Calculated properties

Y-Rh-Zn-In compound Y₃Rh₂ZnIn₃ (P6̄2m) / PBEsol / average DOS within approximately ±0.2 eV of the Fermi level: 0.626 states/eV per atom
Ir-Ni-Cu compound Ir₃Ni₃Cu (Cm) / GAM / average DOS within approximately ±0.2 eV of the Fermi level: 1.566 states/eV per atom
ScInCS (P2/m) / OFR2 / average DOS within approximately ±0.2 eV of the Fermi level: 0.143 states/eV per atom
MnP-type ZrTe / LDA / average DOS within approximately ±0.2 eV of the Fermi level: 0.437 states/eV per atom
ruthenium cobalt silicide (Ru₂CoSi) (F4̄3m), on the lattice of Fe2CoSi / PBEsol / average DOS within approximately ±0.2 eV of the Fermi level: 1.166 states/eV per atom / Fermi-surface average of vF: 2.203 10⁵ m/s / spin polarization around the Fermi energy: -39.04 % / elastic modulus C11: 370.4 GPa / elastic modulus C12: 605.4 GPa / elastic modulus C44: 81.12 GPa
Au-Sn compound Au₃Sn₄ (C2/m) / r2SCAN / average DOS within approximately ±0.2 eV of the Fermi level: 0.364 states/eV per atom
Ta₄SnC₂Se (P6̄m2) / mBEEF / average DOS within approximately ±0.2 eV of the Fermi level: 0.363 states/eV per atom
zirconium aluminum germanide (Zr₅Al₂Ge₃) (R3̄m) / LDA / average DOS within approximately ±0.2 eV of the Fermi level: 0.544 states/eV per atom
WPd3Rh5 (Imm2) / r2SCAN+rVV10 / average DOS within approximately ±0.2 eV of the Fermi level: 0.947 states/eV per atom
Ba₂Mo₂PO₅ (P4/mmm) / r2SCAN / average DOS within approximately ±0.2 eV of the Fermi level: 0.257 states/eV per atom
MnCoBi3 (Cmmm) / PBEsol / average DOS within approximately ±0.2 eV of the Fermi level: 0.604 states/eV per atom / spin polarization around the Fermi energy: -9.18 % / maximum local spin moment: 3.533 μ_B
Ag-Mg-Tl compound Ag₄Mg₅Tl (P4/mmm), +4.5% biaxial strain in the (001) plane / PBEsol / average DOS within approximately ±0.2 eV of the Fermi level: 0.319 states/eV per atom / average in-plane stress (tensile positive): 2.323 GPa
CaRhN (P42/mmc) / HSE06 / average DOS within approximately ±0.2 eV of the Fermi level: 0.243 states/eV per atom
Co2AgNi5 (P2), +0.75% biaxial strain in the (001) plane / WC / average DOS within approximately ±0.2 eV of the Fermi level: 1.273 states/eV per atom / spin polarization around the Fermi energy: -73.66 % / maximum local spin moment: 1.777 μ_B
tetragonal YC₂ (I4/mmm), +3.6% shear strain between [100] and [001] / LDA / average DOS within approximately ±0.2 eV of the Fermi level: 0.260 states/eV per atom / Fermi-surface average of vF: 9.204 10⁵ m/s
SrAuAl2Ge (I4mm), at 1.5 GPa / LDA (VWN) / average DOS within approximately ±0.2 eV of the Fermi level: 0.255 states/eV per atom
ScTiPd6 (P4/mmm), +1% biaxial strain in the (001) plane / r2SCAN (remark: doubtful) / average DOS within approximately ±0.2 eV of the Fermi level: 0.462 states/eV per atom
Pt (R3̄m) / MS2 / average DOS within approximately ±0.2 eV of the Fermi level: 1.741 states/eV per atom / Fermi-surface average of vF: 3.726 10⁵ m/s
Sn-Pb compound SnPb₃ (Pmmn), on the lattice of GePb3 / PBEsol / average DOS within approximately ±0.2 eV of the Fermi level: 0.197 states/eV per atom
Al-W compound Al₄W₅ (P3̄m1) / r2SCAN / average DOS within approximately ±0.2 eV of the Fermi level: 0.727 states/eV per atom
Sn3S (Pmm2) / HSE06 (remark: doubtful: the k-mesh, or the interpolation on it, may be too coarse) / average DOS within approximately ±0.2 eV of the Fermi level: 0.289 states/eV per atom / Fermi-surface average of vF: 9.877 10⁵ m/s
Ti-Ir-Rh-Al compound TiIrRhAl (I4̄m2) / HSE06 / average DOS within approximately ±0.2 eV of the Fermi level: 0.198 states/eV per atom / Fermi-surface average of vF: 8.210 10⁵ m/s
MnRhNi6 (Fmmm) / r2SCAN / average DOS within approximately ±0.2 eV of the Fermi level: 0.786 states/eV per atom / spin polarization around the Fermi energy: -54.31 % / maximum local spin moment: 3.646 μ_B
Co-Sn-Ag-In compound Co₃Sn₂AgIn₂ (R3m), on the lattice of Co3Ni2AgIn2 / PBEsol / average DOS within approximately ±0.2 eV of the Fermi level: 0.602 states/eV per atom / spin polarization around the Fermi energy: -5.46 % / maximum local spin moment: 0.341 μ_B
chromium titanium hafnium nitride (CrTi₂HfN₄) (R3m), at 2 GPa / PBEsol / average DOS within approximately ±0.2 eV of the Fermi level: 0.328 states/eV per atom / spin polarization around the Fermi energy: -21.88 % / maximum local spin moment: 2.091 μ_B
manganese cobalt boride (MnCoB₂) (Pmc2₁), at 8 GPa / PBEsol / average DOS within approximately ±0.2 eV of the Fermi level: 0.671 states/eV per atom / spin polarization around the Fermi energy: -31.12 % / maximum local spin moment: 1.548 μ_B / E_MCA (positive: easy axis, negative: easy plane): 0.001 meV atom⁻¹ / magnetocrystalline anisotropy energy per unit volume (positive values favor an easy axis): 0.022 MJ/m³ / orbital moment m_orb of the most strongly magnetic element: 0.009 μ_B
Ta-Co-Ni-Ga compound TaCoNiGa (F4̄3m) / MS2 (remark: doubtful: a missing or small moment may come from starting with too little spin, or none) / average DOS within approximately ±0.2 eV of the Fermi level: 0.966 states/eV per atom / Fermi-surface average of vF: 2.152 10⁵ m/s
Sc-Ni-Li-Al compound ScNiLiAl (F4̄3m) / HSE06 / average DOS within approximately ±0.2 eV of the Fermi level: 0.636 states/eV per atom / Fermi-surface average of vF: 3.836 10⁵ m/s / G_VRH: 50.88 GPa / aggregate Young's modulus Y (VRH): 129.1 GPa / elastic modulus C11: 150.7 GPa / elastic modulus C12: 63.78 GPa
CuSbAs₂ (I4̄2d) / HSE06 / average DOS within approximately ±0.2 eV of the Fermi level: 0.021 states/eV per atom
Co-Al compound Co₇Al (Fm3̄m) / PBEsol+SOC / average DOS within approximately ±0.2 eV of the Fermi level: 1.392 states/eV per atom / maximum local spin moment: 1.571 μ_B / maximum absolute m_orb over all atomic sites: 0.080 μ_B
hafnium zirconium nitride (Hf₂ZrN₂) (R3m), at 2.5 GPa / LAK / average DOS within approximately ±0.2 eV of the Fermi level: 0.264 states/eV per atom
Sc-Pt-Cd compound ScPt₆Cd (P4/mmm) / WC / average DOS within approximately ±0.2 eV of the Fermi level: 0.843 states/eV per atom